Q: What does PBEsol give for CaPbNb<sub>2</sub>O<sub>6</sub> (Amm2)?
A: The lattice parameter a is 4.037 Å, the lattice parameter b is 7.928 Å, the c lattice constant is 7.943 Å, the calculated density is 6.912 g/cc, the avg. NN distance r<sub>NN</sub> is 2.129 Å and the shortest Ca nearest-neighbour distance is 2.545 Å.

Q: What does PET-OMAD-S (machine-learned potential) give for LiCuTi<sub>4</sub>S<sub>8</sub> (F-43m) (uniaxial strain ∥ [111]: +1%)?
A: The energy relative to the unstrained structure is 0.454 meV atom⁻¹ and the applied uniaxial stress (σ > 0 for tension) is 0.838 GPa.

Q: What does LDA give for ZnInPS (R3m)?
A: The volume per atom is 22 Å3/atom.

Task: estimate the PBEsol result for Mo<sub>8</sub>N<sub>5</sub> (P-4m2).
Answer: ΔH<sub>f</sub> -0.4 eV atom⁻¹

Q: What does SevenNet-0 (machine-learned potential) give for Ru<sub>2</sub>RhPt (P3m1) (remark: without LO-TO splitting)?
A: The highest phonon wavenumber at q = 0 (without LO–TO splitting) is 238 cm⁻¹.

Q: What does r2SCAN give for AuInN2 (#166)?
A: The density of electronic states g(E) within roughly 0.2 eV on either side of the Fermi level is 0.567 states/eV per atom and the mean Fermi velocity ⟨v<sub>F</sub>⟩ is 5.106 10⁵ m/s.

Q: What does PBE+D3(BJ) give for cubic RbPbBr3 (Pm-3m)?
A: The lowest zone-center optical phonon frequency (negative if imaginary) is -27.45 cm⁻¹.

Task: estimate the TASK result for Ga8Se7S (P3m1).
Answer: computed direct gap E<sub>g</sub>,dir 2.021 eV

Q: What does r2SCAN give for α-Ti (P63/mmc) (remark: without LO-TO splitting)?
A: The highest phonon wavenumber at q = 0 (without LO–TO splitting) is 171 cm⁻¹.

Task: estimate the MACE-MPA-0 (machine-learned potential) result for Li<sub>6</sub>FeCl<sub>8</sub> (Fm-3m).
Answer: bulk modulus B 32 GPa

Q: What does PET-OMat-S (machine-learned potential) give for Zr<sub>2</sub>NbHfSi<sub>4</sub> (Pm)?
A: The Hill shear modulus is 95.62 GPa, the modulus of elasticity (Hill average) is 237.2 GPa, the Poisson's ratio (Hill) is 0.240, the speed of sound (longitudinal, polycrystalline) is 6.360 km/s, the transverse acoustic velocity v<sub>T</sub> in polycrystalline form is 3.718 km/s and the Debye temperature Θ<sub>D</sub> from the average sound velocity is 477.5 K.

Q: What does PBE give for beryllium silicon nitride (P-6m2) (remark: doubtful: it includes the strain energy of another functional's geometry)?
A: The ΔH<sub>f</sub> is -0.1 eV atom⁻¹.

Q: What does PBEsol give for CuVAsO<sub>6</sub> (Cc)?
A: The volume per atom is 13 Å3/atom.

Task: estimate the PET-OMat-S+D3(BJ) (machine-learned potential) result for Bi<sub>6</sub>TeSe<sub>5</sub> (P3m1).
Answer: lowest zone-center optical phonon frequency (negative if imaginary) 18.21 cm⁻¹

Task: estimate the MACE-MPA-0 (machine-learned potential) result for HfSn3O8 (P-4m2).
Answer: volume per atom 12 Å3/atom

Q: What does MACE-MPA-0 (machine-learned potential) give for Mg<sub>3</sub>Zn<sub>5</sub>O<sub>8</sub> (Pm) (+2% strain along the [001] axis, no transverse cell relaxation)?
A: The energy relative to the unstrained structure is 2.664 meV atom⁻¹ and the applied uniaxial stress (σ > 0 for tension) is 3.408 GPa.

Task: estimate the vdW-DF result for InGaNAs (R3m).
Answer: lowest zone-center optical phonon frequency (negative if imaginary) 56.13 cm⁻¹

Task: estimate the PBE+D3(BJ) result for W<sub>4</sub>S<sub>3</sub>Se<sub>5</sub> (Cm) (Cm ordered phase, 50% dissimilar pairs).
Answer: ΔH<sub>f</sub> -0.7 eV atom⁻¹

Q: What does r2SCAN give for HfMoN (I-4m2)?
A: The density of electronic states g(E) within roughly 0.2 eV on either side of the Fermi level is 0.463 states/eV per atom.

Task: estimate the LDA result for a freestanding sheet of NiSnO<sub>2</sub>Cl<sub>2</sub> (ε = +1.5% along the shortest lattice translation, zero transverse strain) (remark: doubtful).
Answer: σ<sub>2D</sub> (uniaxial, tensile positive) 1.796 N/m

Q: What does r2SCAN give for SnGeTe<sub>2</sub> (Cm)?
A: The volume per atom is 30 Å3/atom.

Task: estimate the PBE result for VPtNi (Imm2) (uniaxial strain ∥ [100]: +1%).
Answer: volume per atom 13 Å3/atom

Task: estimate the PBE result for Cs2Pb2Br3I3 (Pmm2) (on the lattice of Cs2Pb2Cl3I3).
Answer: avg. NN distance r<sub>NN</sub> 3.193 Å and ⟨d<sub>NN</sub>⟩ (Br site, 2-fold coordination) 2.987 Å

Q: What does HSE06@PBE give for CdSnO<sub>2</sub> (P4/nmm) (under 3 GPa pressure)?
A: The computed E<sub>g</sub> is 1.5 eV.

Task: estimate the r2SCAN result for NbZr4N5 (Immm).
Answer: computed E<sub>g</sub> 0.0 eV

Task: estimate the LDA result for NaPb3 (Pm-3m) (remark: doubtful).
Answer: mean Fermi velocity ⟨v<sub>F</sub>⟩ 6.052 10⁵ m/s

Q: What does PBEsol give for FeNiGe<sub>2</sub> (Pmc2<sub>1</sub>) ((001) biaxial strain, ε = -0.75%)?
A: The density of electronic states g(E) within roughly 0.2 eV on either side of the Fermi level is 0.760 states/eV per atom, the spin polarisation in the vicinity of the Fermi level is -55.71 % and the largest on-site spin moment is 1.386 Bohr magnetons.

Q: What does WC give for Pb<sub>4</sub>Te<sub>3</sub>S (Cmmm) (remark: doubtful: it includes the strain energy of another functional's geometry)?
A: The ΔH<sub>f</sub> is -0.2 eV atom⁻¹.

Q: What does PBEsol give for chalcopyrite copper aluminum diselenide (+3% (001) biaxial strain, out-of-plane dimension fixed) (remark: without LO-TO splitting)?
A: The highest phonon wavenumber at q = 0 (without LO–TO splitting) is 332 cm⁻¹.

Task: estimate the HSEsol result for barium titanate (C222<sub>1</sub>) ((001) biaxial strain, ε = +2.4%).
Answer: computed direct gap E<sub>g</sub>,dir 3.455 eV
As measured, unstrained BaTiO3 (tetragonal, P4mm) has a smallest direct gap of 3.13 eV (single crystal, 298 K, from k^2 extrapolation, optical absorption edge).

Q: What does PBE+U give for LiScNiF<sub>6</sub> (P321)?
A: The largest on-site spin moment is 1.850 Bohr magnetons.

Task: estimate the PBEsol+D3 result for Mg<sub>2</sub>ZnO<sub>3</sub> (P-3m1) ((11-20) biaxial strain, ε = -0.5%).
Answer: effective mass of electrons 0.31 m0